* La3CoAl3Sn2 [P-62m, #189], 119Sn nuclear gamma resonance (NGR) spectrum: DFT-r2SCAN isomer shift against CaSnO3 or SnO2 (Sn) 1.95 mm/s, quadrupole splitting (Sn) 1.59 mm/s, field gradient Vzz (Sn) -19.2 ×10²¹ V/m², field gradient's asymmetry (Sn) 0.05
* RbPuSn2Br8 [P-1, #2], 119Sn nuclear gamma resonance (NGR) spectrum: DFT-r2SCAN isomer shift against CaSnO3 or SnO2 (Sn) 3.92 mm/s, quadrupole splitting (Sn) 1.06 mm/s, field gradient Vzz (Sn) -12.7 ×10²¹ V/m², field gradient's asymmetry (Sn) 0.20
* TlSn2Br6 [C2/m], 119Sn Mössbauer spectrum: r2SCAN+rVV10 isomer shift against CaSnO3 or SnO2 (Sn) 3.08 mm/s, quadrupole splitting (Sn) 0.50 mm/s, field gradient Vzz (Sn) -5.88 ×10²¹ V/m², field gradient's asymmetry (Sn) 0.39
* PtSn2 [Pnnm, #58], 119Sn nuclear gamma resonance (NGR) spectrum: DFT-r2SCAN isomer shift against CaSnO3 or SnO2 (Sn) 2.19 mm/s, quadrupole splitting (Sn) 1.14 mm/s, field gradient Vzz (Sn) -13.7 ×10²¹ V/m², field gradient's asymmetry (Sn) 0.12
* anti-cotunnite magnesium stannide, 119Sn nuclear gamma resonance (NGR) spectrum: DFT-r2SCAN isomer shift against CaSnO3 or SnO2 (Sn) 1.89 mm/s, quadrupole splitting (Sn) -0.38 mm/s, field gradient Vzz (Sn) 4.05 ×10²¹ V/m², field gradient's asymmetry (Sn) 0.91
* Cu2NiSn [P4/mmm, #123], 119Sn nuclear gamma resonance (NGR) spectrum: DFT-r2SCAN isomer shift against CaSnO3 or SnO2 (Sn) 1.43 mm/s, quadrupole splitting (Sn) -0.36 mm/s, field gradient Vzz (Sn) 4.32 ×10²¹ V/m², field gradient's asymmetry (Sn) 0.00
* BaAu2SnSeS3 [P1, #1], 119Sn nuclear gamma resonance (NGR) spectrum: r2SCAN+rVV10 isomer shift against CaSnO3 or SnO2 (Sn) 1.53 mm/s, quadrupole splitting (Sn) 0.14 mm/s, field gradient Vzz (Sn) -1.50 ×10²¹ V/m², field gradient's asymmetry (Sn) 0.94
* TmNiSn [Pnma, #62], 119Sn nuclear gamma resonance (NGR) spectrum: DFT-r2SCAN isomer shift against CaSnO3 or SnO2 (Sn) 1.62 mm/s, quadrupole splitting (Sn) -0.89 mm/s, field gradient Vzz (Sn) 10.7 ×10²¹ V/m², field gradient's asymmetry (Sn) 0.08
* MgSnGeO5 [C2/c, #15], 119Sn nuclear gamma resonance (NGR) spectrum: DFT-r2SCAN isomer shift against CaSnO3 or SnO2 (Sn) 0.05 mm/s, quadrupole splitting (Sn) 0.82 mm/s, field gradient Vzz (Sn) -8.92 ×10²¹ V/m², field gradient's asymmetry (Sn) 0.84
* Pt5AlSn [P4/mmm, #123], 119Sn nuclear gamma resonance (NGR) spectrum: DFT-r2SCAN isomer shift against CaSnO3 or SnO2 (Sn) 1.38 mm/s, quadrupole splitting (Sn) 0.54 mm/s, field gradient Vzz (Sn) -6.51 ×10²¹ V/m², field gradient's asymmetry (Sn) 0.00
* Ba2Pt3SnO12 [Cm, #8], 119Sn nuclear gamma resonance (NGR) spectrum: DFT-r2SCAN isomer shift against CaSnO3 or SnO2 (Sn) 0.23 mm/s, quadrupole splitting (Sn) -0.55 mm/s, field gradient Vzz (Sn) 6.58 ×10²¹ V/m², field gradient's asymmetry (Sn) 0.12
* Mn2SnS4 [P2/m], 119Sn Mössbauer spectrum: DFT-r2SCAN isomer shift against CaSnO3 or SnO2 (Sn) 3.03 mm/s, quadrupole splitting (Sn) -0.23 mm/s, field gradient Vzz (Sn) 2.59 ×10²¹ V/m², field gradient's asymmetry (Sn) 0.68
* Ag2GaSnS4 [I-4], 119Sn Mössbauer spectrum: DFT-r2SCAN isomer shift against CaSnO3 or SnO2 (Sn) 2.92 mm/s, quadrupole splitting (Sn) 0.20 mm/s, field gradient Vzz (Sn) -2.36 ×10²¹ V/m², field gradient's asymmetry (Sn) 0.00
* Mg4In3Sn [Pmma, #51], 119Sn nuclear gamma resonance (NGR) spectrum: DFT-r2SCAN isomer shift against CaSnO3 or SnO2 (Sn) 2.42 mm/s, quadrupole splitting (Sn) 0.67 mm/s, field gradient Vzz (Sn) -7.33 ×10²¹ V/m², field gradient's asymmetry (Sn) 0.79
* HgSnSe [R3m, #160], 119Sn nuclear gamma resonance (NGR) spectrum: r2SCAN+rVV10 isomer shift against CaSnO3 or SnO2 (Sn) 3.01 mm/s, quadrupole splitting (Sn) 1.18 mm/s, field gradient Vzz (Sn) -14.3 ×10²¹ V/m², field gradient's asymmetry (Sn) 0.00
* ordered Ag7Sn0.5Ge0.5 [Amm2, #38], 119Sn nuclear gamma resonance (NGR) spectrum: DFT-r2SCAN isomer shift against CaSnO3 or SnO2 (Sn) 2.17 mm/s, quadrupole splitting (Sn) -0.35 mm/s, field gradient Vzz (Sn) 4.18 ×10²¹ V/m², field gradient's asymmetry (Sn) 0.00